Simulation summary

formula & system & method & ionization energy [eV] \\
\hline
tetragonal gadolinium niobate & (001) facet, 8.3 Å film & HSEsol & 8.25 \\